Computed values

LAK on r²SCAN geometries gives a Zn atom (bonded to 4 O; 3.37 Å from the defect) at interstitial H (charge +1; as a hydroxyl; nearest metals Zn at 2.4 Å, In at 2.5 Å, Zn at 2.5 Å, In at 2.6 Å and Zn at 3.0 Å) in amorphous oxide of In and Zn in the atomic ratio 1:3 (remark: such values missed their lab check; a learned potential made the glass) a quadrupole coupling C_Q of ⁶⁷Zn of -10.8 MHz.
LAK on r²SCAN geometries predicts that a Zn atom (bonded to 4 O at 1.87 to 2.14 Å) in amorphous Ga-Zn oxide (Ga:Zn = 1:5) (defect-free, quenched sample 6) (remark: such values missed their lab check; a learned potential made the glass) has a quadrupole coupling C_Q of ⁶⁷Zn of 34.9 MHz.
LAK on r²SCAN geometries gives a Zn atom (bonded to 3 O; 3.12 Å from the defect) at interstitial H (charge +1; as a hydroxyl; nearest metals Ga at 2.5 Å, Zn at 2.6 Å, In at 3.0 Å, Zn at 3.0 Å and Zn at 3.1 Å) in amorphous mixed oxide of indium, gallium and zinc in the atomic proportions 1:3:6 (remark: such values missed their lab check; a learned potential made the glass) a quadrupole coupling C_Q of ⁶⁷Zn of 61.3 MHz.
r²SCAN predicts that a Zn atom (bonded to 4 O; 2.82 Å from the defect) at interstitial H (charge +1; as a hydroxyl; nearest metals Zn at 2.4 Å, Zn at 2.4 Å, Zn at 2.5 Å, Zn at 2.8 Å and Zn at 2.8 Å) in amorphous oxide of In and Zn in the atomic ratio 1:5 (remark: such values missed their lab check; a learned potential made the glass) has a quadrupole coupling C_Q of ⁶⁷Zn of -16.4 MHz and a field-gradient asymmetry η of 0.70.
LAK on r²SCAN geometries predicts that a Zn atom (bonded to 4 O; 2.70 Å from the defect) at interstitial H (charge +1; as a hydroxyl; nearest metals Zn at 2.2 Å, Zn at 2.5 Å, Ga at 2.7 Å, Zn at 2.7 Å and Ga at 2.8 Å) in amorphous oxide of Ga and Zn in the atomic ratio 1:1 (remark: such values missed their lab check; a learned potential made the glass; includes a lasting rearrangement of the glass) has a quadrupole coupling C_Q of ⁶⁷Zn of -16.5 MHz.
r²SCAN predicts that a Zn atom (neighbours O at 1.94, 1.95 and 1.99 Å; H at 1.80 Å; nearest metal Zn at 2.92 Å; 1.8 Å from the defect) at an O vacancy holding one H (charge -1; as H on metal; the missing O was bonded to 2 In and 2 Zn; nearest metals Zn at 1.8 Å, In at 1.8 Å, Zn at 2.3 Å, In at 2.3 Å and Zn at 3.3 Å) in amorphous oxide of In and Zn in the atomic ratio 2:1 (remark: such values missed their lab check; a learned potential made the glass; the structure isn't a minimum in HSE06; it may ionize in a larger cell; metals trap two of the electrons, and in HSE06 such forms are almost never as stable as charge +1) has a quadrupole coupling C_Q of ⁶⁷Zn of 31.1 MHz and a field-gradient asymmetry η of 0.53.
r²SCAN gives a Zn atom (bonded to 4 O; 2.50 Å from the defect) at interstitial H (charge -1; as a hydroxyl; nearest metals In at 2.2 Å, Zn at 2.3 Å, Zn at 2.3 Å, Zn at 2.5 Å and Zn at 2.8 Å) in amorphous oxide of In and Zn in the atomic ratio 1:1 (remark: such values missed their lab check; a learned potential made the glass; it may ionize in a larger cell; metals trap two of the electrons, and in HSE06 such forms are almost never as stable as charge +1) a quadrupole coupling C_Q of ⁶⁷Zn of -18.0 MHz and a field-gradient asymmetry η of 0.72.
r²SCAN gives a Zn atom (bonded to 4 O; to 5 O without the defect; 2.39 Å from the defect) at an O vacancy with one H 2.2 Å away (charge -1; as H on metal; the missing O was bonded to 2 Ga and 1 Zn; the metals nearest to the vacant site are Ga at 1.4 Å, Ga at 1.6 Å, Zn at 2.4 Å, Ga at 2.7 Å and Zn at 3.1 Å) in amorphous oxide of Ga and Zn in the atomic ratio 5:1 (remark: such values missed their lab check; a learned potential made the glass; metals trap two of the electrons) a quadrupole coupling C_Q of ⁶⁷Zn of 30.6 MHz and a field-gradient asymmetry η of 0.15.
LAK on r²SCAN geometries predicts that a Zn atom (bonded to 4 O and 1 H; to 4 O without the defect; 1.97 Å from the defect) at interstitial H (charge -1; as H on metal; nearest metals Zn at 1.6 Å, Zn at 2.0 Å, Zn at 2.4 Å, Ga at 2.5 Å and Ga at 2.9 Å) in amorphous Ga-Zn oxide (Ga:Zn = 1:2) (remark: such values missed their lab check; a learned potential made the glass; usually not the lowest form at this charge; includes a lasting rearrangement of the glass) has a quadrupole coupling C_Q of ⁶⁷Zn of -26.2 MHz.
LAK on r²SCAN geometries predicts that a Zn atom (bonded to 4 O at 1.90 to 2.08 Å) in amorphous oxide of In and Zn in the atomic ratio 1:2 (quenched, defect-free, sample ID 7) (remark: such values missed their lab check; a learned potential made the glass) has a quadrupole coupling C_Q of ⁶⁷Zn of 39.4 MHz.
LAK on r²SCAN geometries gives a Zn atom (bonded to 4 O at 1.88 to 2.24 Å) in amorphous In-Ga-Zn oxide (In:Ga:Zn = 1:3:2) (defect-free, quenched sample 8) (remark: such values missed their lab check; a learned potential made the glass) a quadrupole coupling C_Q of ⁶⁷Zn of 34.6 MHz.
HSE06 on r²SCAN geometries gives a Zn atom (bonded to 4 O; 3.27 Å from the defect) at an O vacancy (charge +2; the missing O was bonded to 2 In and 1 Ga; nearest metals In at 2.1 Å, In at 2.4 Å, Ga at 2.8 Å, Ga at 3.1 Å and Zn at 3.3 Å) in amorphous mixed oxide of indium, gallium and zinc in the atomic proportions 2:3:1 (remark: such values missed their lab check; a learned potential made the glass; includes a lasting rearrangement of the glass) a quadrupole coupling C_Q of ⁶⁷Zn of 23.2 MHz.
LAK on r²SCAN geometries predicts that a Zn atom (bonded to 4 O at 1.90 to 1.97 Å) in amorphous Ga-Zn oxide (Ga:Zn = 2:1) (defect-free, quenched sample 8) (remark: such values missed their lab check; a learned potential made the glass) has a quadrupole coupling C_Q of ⁶⁷Zn of 19.3 MHz.
r²SCAN gives a Zn atom (bonded to 3 O; to 4 O without the defect; 1.95 Å from the defect) at an O vacancy (charge 0; the missing O was bonded to 1 In and 3 Zn; nearest metals In at 1.8 Å, Zn at 1.9 Å, Zn at 2.1 Å, Zn at 2.7 Å and Zn at 3.7 Å) in amorphous mixed oxide of indium, gallium and zinc in the atomic proportions 5:1:6 (remark: such values missed their lab check; a learned potential made the glass) a quadrupole coupling C_Q of ⁶⁷Zn of 24.1 MHz and a field-gradient asymmetry η of 0.07.
r²SCAN with semicore states gives a Zn atom (bonded to 4 O at 1.93 to 2.05 Å) in amorphous mixed oxide of indium, gallium and zinc in the atomic proportions 2:1:3 (quenched, defect-free, sample ID 5) (remark: such values missed their lab check; a learned potential made the glass) a quadrupole coupling C_Q of ⁶⁷Zn of 22.8 MHz.
HSE06 on r²SCAN geometries gives a Zn atom (bonded to 3 O and 1 H; to 4 O without the defect; 1.96 Å from the defect) at an O vacancy holding two H (charge +2; as one H on metal and a hydroxyl; the missing O was bonded to 1 Ga and 2 Zn; nearest metals Ga at 1.9 Å, Zn at 2.0 Å, Zn at 2.5 Å, Ga at 3.3 Å and Zn at 3.4 Å) in amorphous In-Ga-Zn oxide (In:Ga:Zn = 1:1:2) (remark: such values missed their lab check; a learned potential made the glass) a quadrupole coupling C_Q of ⁶⁷Zn of 35.3 MHz.
LAK on r²SCAN geometries gives a Zn atom (bonded to 4 O; 2.38 Å from the defect) at interstitial H (charge +1; as a hydroxyl; nearest metals Zn at 2.4 Å, Zn at 2.4 Å, Zn at 2.7 Å, In at 2.8 Å and Ga at 2.9 Å) in reduced-density amorphous InGaZnO₄ (ρ = 5.24 g cm⁻³) (remark: such values missed their lab check; a learned potential made the glass; includes a lasting rearrangement of the glass) a quadrupole coupling C_Q of ⁶⁷Zn of 19.6 MHz.
LAK on r²SCAN geometries predicts that a Zn atom (bonded to 4 O; 3.58 Å from the defect) at an O vacancy (charge 0; the missing O was bonded to 1 In and 3 Zn; nearest metals Zn at 1.5 Å, Zn at 1.6 Å, Zn at 1.6 Å, In at 2.4 Å and Zn at 3.6 Å) in amorphous mixed oxide of indium, gallium and zinc in the atomic proportions 1:1:4 (remark: such values missed their lab check; a learned potential made the glass) has a quadrupole coupling C_Q of ⁶⁷Zn of -28.7 MHz.
HSE06 on r²SCAN geometries gives a Zn atom (bonded to 4 O; 3.31 Å from the defect) at interstitial H (charge +1; as a hydroxyl; nearest metals Zn at 2.5 Å, Ga at 2.5 Å, Zn at 2.5 Å, In at 2.7 Å and In at 2.7 Å) in amorphous mixed oxide of indium, gallium and zinc in the atomic proportions 2:1:2 (remark: such values missed their lab check; a learned potential made the glass; includes a lasting rearrangement of the glass) a quadrupole coupling C_Q of ⁶⁷Zn of 22.7 MHz.